Computed values

magnesium zinc chloride (MgZn2Cl6) in C2/m was studied in PET-OMat-S+D3(BJ) (machine-learned potential), where its B_0 equals 26 GPa.

Within PBEsol, Rb2KInIBr3 in Pm is found to have a B_0 of 15 GPa.

Within PBEsol, CaInO2Br in C2/m is found to have a B_0 of 60 GPa.

Within rVV10, As4SeS3Br4 in Cm is found to have a B_0 of 24 GPa.